DFT results

A Ga atom (bonded to 5 O; 2.74 Å from the defect) at an O vacancy holding one H (charge +1; as H on metal; the missing O was bonded to 3 Ga; nearest metals Ga at 1.7 Å, Ga at 2.7 Å, Ga at 2.8 Å, Ga at 3.1 Å and Ga at 3.4 Å) in amorphous GaZnO_x (Ga/Zn = 5/1) was studied in HSE06 on r2SCAN geometries (remark: such values missed their lab check; a learned potential made the glass; the sign means little, as η is near 1), where its ⁷¹Ga NMR quadrupolar coupling parameter C_Q equals 32.4 MHz.
Within LAK on r2SCAN geometries, a Ga atom (bonded to 4 O; 3.93 Å from the defect) at an O vacancy with one H 2.7 Å away (charge -1; as H on metal; the missing O was bonded to 2 In and 1 Zn; the metals nearest to the vacant site are Zn at 1.7 Å, In at 1.7 Å, In at 2.3 Å, Zn at 3.2 Å and In at 3.3 Å) in low-density non-crystalline InGaZnO4 (mass density 5.53 g/cm³) (remark: such values missed their lab check; a learned potential made the glass; metals trap two of the electrons, and in HSE06 such forms are almost never as stable as charge +1) is found to have a ⁷¹Ga NMR quadrupolar coupling parameter C_Q of 15.2 MHz.
Within HSE06 on r2SCAN geometries, a Ga atom (bonded to 4 O; 2.67 Å from the defect) at an O vacancy holding one H (charge +1; as H on metal; the missing O was bonded to 1 In and 2 Ga; nearest metals Ga at 1.7 Å, In at 2.2 Å, Ga at 2.8 Å, Ga at 3.0 Å and Ga at 3.3 Å) in amorphous In-Ga oxide (In:Ga = 1:5) (remark: such values missed their lab check; a learned potential made the glass; includes a lasting rearrangement of the glass) is found to have a ⁷¹Ga NMR quadrupolar coupling parameter C_Q of 14.2 MHz.
Within DFT-r2SCAN, a Ga atom (bonded to 4 O; 3.60 Å from the defect) at an O vacancy (charge +2; the missing O was bonded to 3 Ga; nearest metals Ga at 1.8 Å, Ga at 2.5 Å, Ga at 2.5 Å, Ga at 2.5 Å and Ga at 3.1 Å) in Ga2O3 (amorphous) (remark: such values missed their lab check; a learned potential made the glass; includes a lasting rearrangement of the glass; the sign means little, as η is near 1) is found to have a ⁷¹Ga NMR quadrupolar coupling parameter C_Q of 18.5 MHz and an EFG asymmetry parameter η of 0.91.
Within LAK on r2SCAN geometries, a Ga atom (bonded to 4 O; 3.45 Å from the defect) at an O vacancy holding one H (charge +1; as H on metal; the missing O was bonded to 1 Ga and 2 Zn; nearest metals Zn at 1.6 Å, Zn at 1.9 Å, Ga at 2.8 Å, Ga at 3.2 Å and Ga at 3.4 Å) in amorphous GaZnO_x (Ga/Zn = 1/1) (remark: such values missed their lab check; a learned potential made the glass; includes a lasting rearrangement of the glass) is found to have a ⁷¹Ga NMR quadrupolar coupling parameter C_Q of 19.4 MHz.
A Ga atom (bonded to 4 O; 3.74 Å from the defect) at an O vacancy with one H 2.6 Å away (charge -1; as H on metal; the missing O was bonded to 3 Ga; the metals nearest to the vacant site are Ga at 1.4 Å, Ga at 1.6 Å, Ga at 2.2 Å, Ga at 3.4 Å and Zn at 3.4 Å) in amorphous GaZnO_x (Ga/Zn = 2/1) was studied in LAK on r2SCAN geometries (remark: such values missed their lab check; a learned potential made the glass; metals trap two of the electrons), where its ⁷¹Ga NMR quadrupolar coupling parameter C_Q equals 10.0 MHz.
Within HSE06 on r2SCAN geometries, a Ga atom (bonded to 4 O and 1 H; to 4 O without the defect; 1.86 Å from the defect) at interstitial H (charge -1; as H on metal; nearest metals In at 1.9 Å, Ga at 1.9 Å, Zn at 2.6 Å, Ga at 2.8 Å and Zn at 3.1 Å) in In-Ga-Zn oxide (amorphous, 1:4:1 metal atomic ratio) (remark: such values missed their lab check; a learned potential made the glass; usually not the lowest form at this charge; includes a lasting rearrangement of the glass; the sign means little, as η is near 1) is found to have a ⁷¹Ga NMR quadrupolar coupling parameter C_Q of -13.0 MHz.
A Ga atom (bonded to 5 O; 3.71 Å from the defect) at an O vacancy (charge +2; the missing O was bonded to 2 In and 2 Ga; nearest metals In at 2.0 Å, Ga at 2.3 Å, Ga at 2.4 Å, In at 2.5 Å and In at 3.5 Å) in amorphous In-Ga oxide (In:Ga = 1:2) was studied in LAK on r2SCAN geometries (remark: such values missed their lab check; a learned potential made the glass), where its ⁷¹Ga NMR quadrupolar coupling parameter C_Q equals -11.8 MHz.
Within HSE06 on r2SCAN geometries, a Ga atom (bonded to 4 O at 1.77 to 1.91 Å) in amorphous Ga-Zn oxide (Ga:Zn = 1:2) (defect-free, quenched sample 5) (remark: such values missed their lab check; a learned potential made the glass) is found to have a ⁷¹Ga NMR quadrupolar coupling parameter C_Q of -22.1 MHz.
Within DFT-r2SCAN, a Ga atom (bonded to 5 O at 1.89 to 2.00 Å) in amorphous In-Ga oxide (In:Ga = 2:1) (defect-free, quenched sample 3) (remark: such values missed their lab check; a learned potential made the glass) is found to have a ⁷¹Ga NMR quadrupolar coupling parameter C_Q of 15.1 MHz and an EFG asymmetry parameter η of 0.70.
Within DFT-r2SCAN, a Ga atom (bonded to 4 O; 3.06 Å from the defect) at interstitial H (charge -1; as a hydroxyl; nearest metals In at 2.6 Å, In at 2.6 Å, In at 2.7 Å, Ga at 3.1 Å and In at 3.1 Å) in In-Ga-Zn oxide (amorphous, 4:1:1 metal atomic ratio) (remark: such values missed their lab check; a learned potential made the glass; metals trap two of the electrons, and in HSE06 such forms are almost never as stable as charge +1; includes a lasting rearrangement of the glass) is found to have a ⁷¹Ga NMR quadrupolar coupling parameter C_Q of 11.4 MHz and an EFG asymmetry parameter η of 0.40.
A Ga atom (bonded to 5 O at 1.86 to 2.06 Å) in In-Ga-Zn oxide (amorphous, 2:3:1 metal atomic ratio) (defect-free, melt-quenched sample 7) was studied in HSE06 on r2SCAN geometries (remark: such values missed their lab check; a learned potential made the glass), where its ⁷¹Ga NMR quadrupolar coupling parameter C_Q equals -10.3 MHz.